compound & symmetry & theory & result \\
\hline
K2Cd2OSe2 & C2/m & r2SCAN+rVV10 & mean Bader atomic volume of potassium 20.8 Å^3; mean Bader atomic volume of cadmium 19.8 Å^3; mean Bader atomic volume of oxygen 17.5 Å^3; mean Bader atomic volume of selenium 36.9 Å^3 \\
YPt2ZnAl & I-4m2 & DFT (r2SCAN) & imaginary dielectric function ε2 (interband only) at 0.5 eV 64; imaginary dielectric function ε2 (interband only) at 0.75 eV 51; imaginary dielectric function ε2 (interband only) at 1 eV 37; imaginary dielectric function ε2 (interband only) at 1.25 eV 31; imaginary dielectric function ε2 (interband only) at 1.5 eV 16; imaginary dielectric function ε2 (interband only) at 2 eV 10 \\
Ag2ScTe3 (silver scandium telluride) & C2/m & r2SCAN+rVV10 & DOS at EF 0.40 per eV per atom \\
scheelite-type BiAsO4 & - & r2SCAN shifted to the HSE06 gap + spin-orbit coupling & optical absorption edge at 1 μm⁻¹ (direct transitions only) 4.00 eV; computed offset of the absorption onset above the band gap 0.11 eV; optical absorption edge at 10 μm⁻¹ (direct transitions only) 4.28 eV; α_dir(589 nm) 0.00 per μm; photovoltaic efficiency limit of a 0.5 μm film from direct optical transitions 0.0 % \\
LiTi(CO3)(PO4) & P21 & hybrid DFT (HSE06) & computed minimum direct energy gap 4.82 eV; computed E_gap with SO coupling 4.72 eV \\
Sr3Pd2Cu2Ge4 (strontium palladium copper germanide) & Immm & DFT (r2SCAN) & width of the hyperbolic frequency range 0.34 eV; interband ε2 averaged over 800–2500 nm 25 \\
Rb2MoO2S2 & C2/c & r2SCAN + spin-orbit coupling & electronic band gap at the r2SCAN+SOC level 2.31 eV \\
Sc4Hf3TiN8 & R-3m & DFT (r2SCAN) & computed E_gap with SO coupling 0.00 eV \\
Cs2CdSnTe4 (cesium cadmium tin telluride) & I-42m & hybrid DFT (HSE06) & computed VBM–CBM gap 1.6 eV \\
In2AlF9 & P321 & DFT (r2SCAN) & effective mass of conduction electrons within the a–b plane 0.52 mₑ; electron mass parallel to the c-axis 0.55 mₑ \\
PrMn4Al8 & I4/mmm & DFT (r2SCAN) & Mn-site Vzz -3.17 ×10²¹ V/m²; EFG asymmetry parameter η at the Mn site 0.56; absolute value of the nuclear quadrupole coupling constant of manganese 25.3 MHz; position of the highest-frequency peak in the manganese NQR spectrum 7.19 MHz \\
Mn2Co2IrPtGa2 & P-4m2 & DFT (r2SCAN) & per-atom electron population of the occupied Pt(5d) states 9.0; Pt 5d-band center vs. EF (occupied states) -4.07 eV; per-atom electron population of the occupied Ga(4s) states 1.2; Ga 4s-band center vs. EF (occupied states) -7.60 eV; per-atom electron population of the occupied Ga(4p) states 2.6; Ga 4p-band center vs. EF (occupied states) -4.02 eV \\
intermetallic La3Pt5Zn6 & Pmmn & DFT (r2SCAN) & N(EF) including spin-orbit coupling 0.52 per eV per atom; cohesive energy Ec including the spin-orbit interaction 4.14 eV atom⁻¹ \\
intermetallic BaAu4Sn & C2/m & DFT (r2SCAN) & per-atom electron population of the occupied Ba(5p) states 6.0; Ba 5p-band center vs. EF (occupied states) -13.87 eV; per-atom electron population of the occupied Au(5d) states 9.7; Au 5d-band center vs. EF (occupied states) -4.49 eV; per-atom electron population of the occupied Sn(5s) states 1.7; Sn 5s-band center vs. EF (occupied states) -7.33 eV \\
NH4CsF2 & Pnma & r2SCAN + spin-orbit coupling & spin-splitting energy ΔE (VB) 0.00 meV; k-linear spin-splitting coefficient of the valence band 0.00 eV Å; CB spin splitting 0.00 meV; conduction-band spin-splitting coefficient α 0.00 eV Å \\
Rb5SbS4Br2 & Amm2 & r2SCAN+rVV10 & splitting of the top two valence bands 0.04 eV \\